With RPBE//r²SCAN+rVV10, we obtain for the etch step (*O)3SiF + HCl(g) → (*O)2SiClF + *OH (HCl breaking the Si-O back bond) on a-SiO₂ with 4.1 F atoms/nm² (cleavage of the 1.64 Å bond of the Si initially coordinated by F at 1.56 Å and O at 1.61, 1.62 and 1.64 Å, cell area 1.45 nm²) (remark: not checked against measurements; one patch of a glass that a learned potential made; one site of one small amorphous model; the surface is metastable, as it has a lower form) an E_ads of the reactant (negative if bound) of 0.10 eV, an energy of reaction (infinitely separated reactants to product) of -0.70 eV and a product energy relative to the separated reactants at the best site found of -0.70 eV.

Calculations on an O dangling bond (backed by one Hf) with added H near the interface of amorphous HfO2 on monolayer WS2 (at a depth of 2.0 Å in amorphous HfO₂ from interface 1) with r²SCAN+rVV10 (remark: one site in one model; a lower structure may be missing; not checked against measurements) yield a ΔE_pass vs. H₂ molecules, Fermi level at the monolayer WS₂ midgap (exothermic < 0) of -2.07 eV.

Calculations on a Hᵢ center in cuprite cuprous oxide (overall spin moment 0 μB when the defect charge is +1, 1 μB when it is 0, metastable arrangement when it is 0) with DD-r²SCAN yield a (+/0) level relative to the valence band maximum of 1.22 eV and a (+/0) level's depth below the conduction band minimum of 0.93 eV.

Calculations on an O atom (neighbours Ga at 1.83 Å (which has 4 O), Ga at 1.89 Å (4 O), Ga at 1.91 Å (5 O)) in amorphous gallium-zinc oxide (2:1 Ga:Zn) (defect-free, melt-quenched sample 7, broadened by 1 eV, energy scale aligned to the experimental peak of ZnO) with r²SCAN with half a core hole (remark: such values missed their lab check; a learned potential made the glass) yield a leading-edge position of the O K-edge XAS at σ_abs = 0.25 Mb of 533.34 eV, an O K-edge XAS centroid (528–548 eV) of 539.33 eV, an O K-edge XANES peak energy (peak 1 of 2) of 535.9 eV and an O K-edge XAS peak position (peak 2 of 2) of 540.3 eV.

Calculations on Li on Ga's site next to P on N's site in wurtzite GaN (P63mc) (charge -2, C3v symmetry, local vibrational mode: the highest of 7, mostly of atoms other than the defect's Li) with DFT (r2SCAN) (remark: may lie within the host's longitudinal optical band) yield a ν_harm of 773 1/cm.

With BEEF-vdW on rescaled rev-vdW-DF2 geometries, we obtain for inward migration of nitrogen at the stepped (211) surface of rhodium (most weakly bound atom of a 5.6 atoms/nm² N adlayer (4 per cell), the rest remaining adsorbed, from its most stable subsurface site within 2.15 Å of the surface to its most stable site at a depth of 2.15–4.3 Å) (remark: not checked against measurements; not the effective barrier, as the route passes a lower minimum that would trap the atom) an energy of the saddle point relative to the starting site, without zero-point energy of 1.89 eV.

Calculations on a C atom (in C16H41HfN4; bonded to 2 H, N and C; one of 8 alike) of reacted Hf(NEt2)4 (turned into C16H41HfN4 (with H from the slab, on O)) on hydroxylated (1̄11) surface of monoclinic ZrO₂ with 4.5 bridging OH groups per nm² (adsorbed at an areal density of 0.56/nm²) with r²SCAN on r²SCAN+rVV10 geometries (remark: other products may be lower) yield a Bader atomic charge q(C) in the electronic ground state of 0.39 e, a Bader charge on core-ionised C, counting the hole's positive charge of -0.74 e, a Bader electrons gained by the adsorbate upon core-hole creation (overestimates the charge transfer) of 0.07 and a CLS_max − CLS_min for C 1s over like atoms (initial state) of 0.77 eV.

With DFT (r2SCAN), we obtain for a substrate-free layer, 1.19 nm thick, parallel to the (111) plane of Au (gold) (Fm3̄m) (5 atomic planes, ordered array of 6.8 N adatoms per nm² on the upper surface) (remark: this method missed its lab check on elements' work functions; the adsorbed layer is unstable against desorbing as molecules) a WF (avg. of top and bottom faces) of 5.65 eV.

With hybrid DFT (HSE06), we obtain for a vacancy of O next to a vacancy of Si in Si2N2O (Cmc21) (in its lowest form at each charge) (remark: not checked against measurements) a lowest principal value of the defect elastic dipole, q = -2, Fermi energy at the valence-band maximum (expansion positive) of 4.8 eV, an intermediate principal component of the defect elastic dipole in charge state -2, Fermi energy at the valence-band maximum, positive for a defect that expands the host of 11.3 eV and a largest principal value of the elastic dipole tensor in charge state -2 with the Fermi level at the VBM (positive for lattice expansion) of 12.7 eV.

Calculations on polar orthorhombic (Pca21) Hf0.5Zr0.5O2 with Sc on 12.5% of the cation sites and W on 6.25% of the cation sites (stress-free, one quasi-random Hf13Zr13Sc4W2O64 cell, uniform polarization reversal with the polar and spacer layers swapping roles) with r²SCAN+rVV10 (remark: not checked against measurements; another path to the same state is lower) yield a switching barrier Eb of 61.2 meV per formula unit.

With PBEsol on r²SCAN geometries, we obtain for Ge on V's site in V2N (P-31m) (remark: not checked against measurements) a defect formation energy of dissolved Ge, chemical potentials fixed by bulk Ge and bulk V of 3.35 eV.

Calculations on the 8-formula-unit SrHfO₃ perovskite supercell with 6 Sn substituted for Hf (single-domain crystal at 0 K modeled by one zero-stress SQS, strain held fixed, space group P1̄, pseudocubic lattice constants a ≤ b ≤ c) with DFT (LDA) (remark: the same calculation in r2SCAN+rVV10 missed its lab check) yield an average static permittivity ⟨εs⟩ of 18.0, a static k-value in the a direction of 18.5, a static εr along b of 17.4 and a static relative permittivity along the c axis of 18.0.

With r²SCAN ΔSCF on r²SCAN+rVV10 geometries, we obtain for a C atom (in C4F6; bonded to F and 2 C, and to Ge of the surface) of reacted hexafluorobutadiene (inserted into a surface Ge-Si bond) on dimer-reconstructed Si₀.₅Ge₀.₅(100) bearing OH on Si and H on Ge in all dimers, in an alternating left-right pattern along the row (adsorbed at an areal density of 0.82/nm²) (remark: its lab check passed, but had no case like this; one random arrangement of the alloy; other products may be lower) a BE(C 1s) relative to E_vac of the surface prior to adsorption (single-line experimental calibration) of 291.62 eV.

Calculations on a Hf atom (bonded to 7 O at 2.04 to 2.50 Å; bonded to the added O; 3.2 Å into the amorphous HfO2 from the electrode's outer plane) at interstitial O (1.4 Å outside the electrode's outer plane) in a stack of amorphous HfO₂ film with W(110) top and bottom electrodes and 6.2 × 10¹⁴ cm⁻² of extra oxygen with LAK ΔSCF on r²SCAN geometries (remark: atoms' shifts narrowly missed their lab check; one small model of the interface; the stack has a lower, rebuilt form; without the defect, a final state screened by an electron from the metal, up to 1 eV under the poorly screened one; a final state screened by an electron from the metal, up to 1 eV under the poorly screened one; the frozen core made Hf's shifts 21% too large in test molecules) yield a Hf 4f chemical shift relative to the same atom in the absence of the defect of 0.32 eV.

Calculations on the reaction H(g) → H(surface) on initially bare 4H-SiC(11-20), after adsorbing 14.9 H per nm² (1.07 nm² cell) with rev-vdW-DF2//r²SCAN+rVV10 (remark: r2SCAN+rVV10 missed its lab check on metals) yield a cumulative average reaction energy up to this coverage, starting from zero of -3.64 eV.

Calculations on P at the interface of a Σ7 (0001) twist bicrystal of hcp Ru (substitutional (Ru replaced), solute loading 2.26 atoms per nm²) with r²SCAN + Landauer transport (remark: this method missed its lab check on pure metals' clean boundaries; may not be converged) yield an excess specific resistance relative to the clean boundary of 0.019 fΩ m², an area-normalized resistance of 0.646 fΩ m², an electron reflection coefficient R (mean) of 52.1 % and a Landauer conductance per unit area of 0.8072 ×10¹⁵ S/m².

Calculations on an ordered monolayer of the alkyne C12H5F17 (R-C≡CH → RCC* + ½ H2, R = 1H,1H,2H,2H-perfluorodecyl) on unmodified platinum (111) (3 molecules per square nanometre, with 1 in the computational cell) with BEEF-vdW on rev-vdW-DF2 geometries (remark: not checked against measurements) yield an average reaction energy per adsorbate (uncoated surface and gas as reference, negative = favourable) of -1.64 eV and a bare-substrate work function of 5.92 eV.

Calculations on an S atom (in a molecule with no bond to the surface; bonded to H and C; accepting an H bond from O, donating an H bond to O) of intact adsorbed HexSH on (0001)-oriented α-Al₂O₃ with its surface hydroxylated to 15.3 bridging OH per nm² (adsorbed at an areal density of 0.73/nm²) with r²SCAN on r²SCAN+rVV10 geometries yield a Bader atomic charge q(S) in the electronic ground state of -0.11 e, a Bader charge on core-ionised S, counting the hole's positive charge of -0.08 e and a Bader electrons gained by the adsorbate upon core-hole creation (overestimates the charge transfer) of 0.12.

With RPBE on rescaled r²SCAN geometries, we obtain for the O_i–S_Mo defect pair in Mo (molybdenum) (Im3̄m) (supercell: 108 sites, separation: 2.39 Å, shared host neighbors: none, Mo neighbors of O: 5) (remark: not checked against measurements; the interaction reaches far, so further shells and periodic images may matter) an E_bind (> 0 attractive, < 0 repulsive) of 1.702 eV.

Calculations on aqueous-phase SiH₂(GeH₃)-OH (bond at the dash intact, prior to any attack) with ωB97M-V/SMD//B3LYP-D4 yield a WBI of the Si–O bond to the leaving group of 0.75, a partial charge on the central Si from IAO population analysis of 0.92 e, a net atomic charge of the leaving O from IAO population analysis of -0.91 e, an orbital energy of the HOMO of -9.682 eV and an energy of the lowest unoccupied molecular orbital (which may be diffuse) of 0.951 eV.

Calculations on a Si dangling bond (backed by three Si) with B in place of the Si near the interface of nitrided SiO2 on Si(001) (1.4 Å from interface 1 on the Si side) with DFT (r2SCAN) (remark: one site in one model; the same calculation in HSE06 missed its lab check) yield an ε(0/-1) − E_VBM, Si of 0.63 eV.

With rev-vdW-DF2, we obtain for the band of the bend of OH bonded to Ga (mixed with the bend of OH bonded to two Zn; the lower in wavenumber of 2 such; one mode per cell) at the reacting site before the step O-H* + O-AlCl2* → (O)2AlCl* + HCl (earlier: AlCl3 monomer binds at O-H and loses Cl as HCl) on a-InGaZnO₄ surface at a coverage of 6.9 OH/nm² (supercell cross-section 1.2 nm²) (remark: not checked against measurements; one small patch, and a learned potential made the glass; other bonds also changed, which the equation doesn't show) an out-of-plane IR intensity per cell of 0.2 km/mol.

Calculations on an O atom (bonded to 2 In and 2 Ga; 3.17 Å from the defect) at interstitial H (charge -1; as H on metal; nearest metals Ga at 1.7 Å, In at 2.1 Å, Zn at 3.5 Å, Ga at 3.6 Å and Ga at 3.8 Å) in a-InGaZnO (In:Ga:Zn = 1:2:1) with HSE06 on r²SCAN geometries (remark: such values missed their lab check; a learned potential made the glass; usually not the lowest form at this charge; includes a lasting rearrangement of the glass) yield a C_Q(¹⁷O) of -1.93 MHz.

Calculations on the N₂O adsorbate on Ir(111) with an existing adlayer of 1.9 C5H4Me per nm² (cell cross-section 1.61 nm^2) with rev-vdW-DF2 yield a closest N(ads)–Ir(surf) contact of 2.01 Å, a closest O(ads)–Ir(surf) contact of 2.06 Å, an internal N-N bond length of the adsorbate of 1.21 Å and a N–O bond length in the adsorbate of 1.37 Å.